Relaxed structures from a DFT study of SiH2I2 adsorbed on Si-terminated C54-TiSi2(111) precovered with 4.4 CH3CH(CH3)O per nm²

They can include metastable forms and reference structures, such as a clean host or a free molecule. Learned potentials proposed many of the starting structures, and made any amorphous part.

A slab (C18H44I2O6Si49Ti24), relaxed in rev-vdW-DF2 with the first 30 atoms held:
143
Lattice="11.8869 0 0 -3.2621 11.4608 0 0 0 30" pbc="T T F"
Si 0.07 2.651 6
Si 6.014 2.651 6
Si 2.945 6.471 6
Si 8.889 6.471 6
Si -0.123 10.292 6
Si 5.82 10.292 6
Si 3.042 1.896 6.934
Si 8.986 1.896 6.934
Si -0.026 5.716 6.934
Si 5.917 5.716 6.934
Si 2.849 9.536 6.934
Si 8.792 9.536 6.934
Ti 5.072 0.384 7.256
Ti 11.016 0.384 7.256
Ti 2.004 4.204 7.256
Ti 7.947 4.204 7.256
Ti -1.065 8.024 7.256
Ti 4.879 8.024 7.256
Ti -0.968 3.448 8.19
Ti 4.975 3.448 8.19
Ti 1.907 7.269 8.19
Ti 7.85 7.269 8.19
Ti -1.162 11.089 8.19
Ti 4.782 11.089 8.19
Si 1.062 1.936 8.512
Si 7.005 1.936 8.512
Si 3.937 5.757 8.512
Si 9.88 5.757 8.512
Si 0.868 9.577 8.512
Si 6.812 9.577 8.512
Si 9.912 1.207 9.447
Si 6.86 5.026 9.442
Si 3.838 8.859 9.434
Si 3.985 1.163 9.457
Si 0.917 5.031 9.45
Si -2.114 8.867 9.453
Si 2.924 3.44 9.698
Si 8.861 3.45 9.69
Si -0.164 7.294 9.72
Si 5.797 7.28 9.707
Si 8.642 11.101 9.725
Si 2.732 11.088 9.768
Si -0.082 2.695 10.508
Si 5.856 2.674 10.539
Si 2.871 6.497 10.528
Si 8.76 6.515 10.491
Si 5.715 10.369 10.697
Si -0.183 10.345 10.83
Ti 1.952 1.217 11.044
Ti 1.871 8.777 11.042
Ti 7.883 1.222 11.117
Ti -1.086 5.006 11.116
Ti 4.874 4.962 11.104
Ti 7.774 8.815 11.106
Ti 7.822 4.227 11.836
Ti 1.899 4.222 11.874
Ti 4.778 8.072 11.888
Ti 4.949 0.389 12.003
Ti 10.837 0.36 11.995
Ti -1.145 8.049 12.027
Si 0.851 6.535 12.083
Si 3.904 2.71 12.174
Si 9.8 2.716 12.164
Si 6.691 6.5 12.18
Si -2.187 10.416 12.234
Si 3.762 10.358 12.254
Si 0.263 2.554 12.833
Si 9.009 6.381 12.816
Si 3.17 6.35 12.876
Si 6.18 2.633 13.04
Si 6.36 9.394 13.458
O 6.781 11.052 13.846
O -0.699 8.537 14.191
Si -1.02 10.211 14.226
O 0.45 11.073 14.181
H 8.79 1.107 14.423
H 0.237 6.751 14.418
H 8.851 3.758 14.636
O 6.198 3.058 14.68
H 6.146 0.598 14.825
H 3.987 2.302 14.844
H 6.132 6.714 14.783
C 9.489 0.424 14.941
H 10.934 2.067 15.025
H 4.066 8.183 15.025
H 1.835 8.523 14.996
O 6.702 8.708 14.962
C -0.083 7.558 15.099
H 7.854 5.06 15.33
H 2.444 1.602 15.408
C 4.103 0.219 15.464
C 8.259 4.056 15.517
H 9.876 6.683 15.506
C 6.08 7.533 15.53
H 4.705 10.439 15.497
C 5.596 0.082 15.623
C 10.61 1.2 15.614
C 3.531 1.622 15.57
H 2.61 10.482 15.597
O -1.785 10.662 15.619
H 11.475 0.542 15.762
C 7.128 3.072 15.766
C 1.151 8.128 15.76
H 7.56 2.063 15.874
C 4.616 7.77 15.881
C 5.475 11.06 15.966
H 4.147 6.809 16.145
C -1.101 6.967 16.054
H 1.671 7.328 16.309
H 0.397 11.064 16.257
H 8.938 4.1 16.384
H -0.677 6.053 16.501
H 0.909 8.927 16.478
H 6.154 10.412 16.528
H 5.906 0.495 16.594
H 10.264 1.569 16.593
H 3.722 2.04 16.57
H 7.896 6.909 16.58
H 8.566 8.934 16.584
H 8.245 0.288 16.667
H 4.52 8.451 16.742
C 6.84 7.126 16.782
H 5.719 4.288 16.866
H -1.371 7.651 16.867
C 6.347 3.402 17.035
C -1.753 10.334 17.027
H 6.381 6.225 17.21
H -0.903 9.653 17.213
H 5.685 2.575 17.324
C 8.84 9.629 17.38
H 6.782 7.926 17.534
H 8.025 10.359 17.484
H 0.937 0.88 17.622
H 2.68 0.57 17.813
C 1.684 0.12 17.891
H 7.03 3.606 17.873
H 8.937 9.084 18.332
H -1.742 11.303 18.943
H 4.266 1.355 19.965
I 4.949 4.399 20.831
Si 4.019 2.161 21.19
I 1.603 2.233 21.591
H 4.676 1.562 22.379

A slab (C18H42O6Si48Ti24), relaxed in rev-vdW-DF2 with the first 30 atoms held:
138
Lattice="11.8869 0 0 -3.2621 11.4608 0 0 0 30" pbc="T T F"
Si 0.07 2.651 6
Si 6.014 2.651 6
Si 2.945 6.471 6
Si 8.889 6.471 6
Si -0.123 10.292 6
Si 5.82 10.292 6
Si 3.042 1.896 6.934
Si 8.986 1.896 6.934
Si -0.026 5.716 6.934
Si 5.917 5.716 6.934
Si 2.849 9.536 6.934
Si 8.792 9.536 6.934
Ti 5.072 0.384 7.256
Ti 11.016 0.384 7.256
Ti 2.004 4.204 7.256
Ti 7.947 4.204 7.256
Ti -1.065 8.024 7.256
Ti 4.879 8.024 7.256
Ti -0.968 3.448 8.19
Ti 4.975 3.448 8.19
Ti 1.907 7.269 8.19
Ti 7.85 7.269 8.19
Ti -1.162 11.089 8.19
Ti 4.782 11.089 8.19
Si 1.062 1.936 8.512
Si 7.005 1.936 8.512
Si 3.937 5.757 8.512
Si 9.88 5.757 8.512
Si 0.868 9.577 8.512
Si 6.812 9.577 8.512
Si 3.986 1.191 9.438
Si 9.93 1.191 9.438
Si 0.913 5.019 9.448
Si 6.856 5.019 9.448
Si -2.124 8.853 9.442
Si 3.819 8.854 9.442
Si 2.92 3.447 9.718
Si 8.864 3.447 9.718
Si -0.147 7.276 9.693
Si 5.797 7.276 9.693
Si 2.72 11.088 9.734
Si 8.664 11.088 9.735
Si 2.805 6.477 10.527
Si 8.748 6.476 10.527
Si -0.053 2.726 10.557
Si 5.89 2.725 10.557
Si -0.197 10.345 10.7
Si 5.747 10.345 10.7
Ti 1.968 1.196 11.062
Ti 7.912 1.196 11.061
Ti -1.111 5 11.082
Ti 4.832 5 11.081
Ti 1.813 8.778 11.079
Ti 7.756 8.777 11.079
Ti 1.92 4.22 11.939
Ti 7.863 4.22 11.938
Ti -1.148 8.059 11.865
Ti 4.796 8.06 11.864
Ti 4.947 0.33 11.988
Ti 10.891 0.33 11.987
Si 3.97 2.722 12.177
Si 9.913 2.722 12.177
Si 0.786 6.505 12.182
Si 6.729 6.505 12.183
Si -2.182 10.332 12.176
Si 3.761 10.331 12.174
Si 0.389 2.293 12.876
Si 6.334 2.29 12.875
Si 3.13 6.471 12.877
Si 9.072 6.471 12.877
Si 5.976 9.449 13.565
Si 0.029 9.452 13.565
O 0.778 10.986 13.794
O 6.723 10.984 13.794
O 1.194 3.446 13.892
O 7.135 3.448 13.888
H 4.438 1.293 14.686
H 10.384 1.291 14.689
H 0.468 5.19 14.711
H 6.418 5.193 14.71
H 2.026 0.885 14.965
H 7.972 0.882 14.969
H -0.603 7.026 15.004
H 5.341 7.023 15.004
C 4.107 0.31 15.05
C 10.053 0.306 15.051
C 0.829 4.212 15.079
C 6.773 4.212 15.076
H 4.77 3.403 15.218
H 10.719 3.392 15.231
O 0.078 8.979 15.165
O 6.027 8.975 15.165
H 2.866 4.913 15.303
H 8.812 4.9 15.304
H 3.362 8.484 15.327
H 9.3 8.481 15.324
H -3.107 11.023 15.408
H 2.834 11.029 15.408
C 2.744 0.475 15.69
C 8.691 0.47 15.693
C 5.665 3.522 15.846
C -0.556 7.836 15.759
C 5.39 7.832 15.759
C -0.272 3.519 15.855
C 2.098 4.39 15.893
C 8.041 4.379 15.893
C 1.906 11.197 15.97
C 7.852 11.193 15.97
H -0.896 10.985 16.086
H 5.051 10.98 16.087
H 0.066 2.534 16.212
H 5.996 2.534 16.2
H 2.493 3.407 16.191
H 8.43 3.394 16.187
C -1.973 8.181 16.187
C 3.975 8.181 16.189
H 1.58 10.248 16.411
H 7.525 10.245 16.412
H 2.833 1.186 16.528
H 8.78 1.179 16.532
H 1.324 7.181 16.605
H 7.269 7.17 16.601
H 9.445 7.298 16.65
H -0.55 4.126 16.731
H 5.388 4.128 16.723
H 3.504 7.301 16.652
H 11.326 0.449 16.78
H 5.378 0.453 16.78
H 1.893 4.974 16.802
H 7.839 4.962 16.803
C 0.303 7.405 16.937
C 6.25 7.398 16.935
H -1.97 8.997 16.927
H 3.983 8.997 16.93
H -0.122 6.51 17.417
H 5.822 6.506 17.417
H 0.35 8.21 17.688
H 6.302 8.203 17.685
